Calculated properties

[PBE0-D3(BJ)//ωB97X-D3(BJ)] dissociative electron ionisation of isolated RhCl(NH₂) (products: RhCl, NH₂⁺, 2 e⁻) (remark: not checked against measurements; a ground state's spin is unsure): minimum energy thermochemically required for the reaction at 0 K = 13.52 eV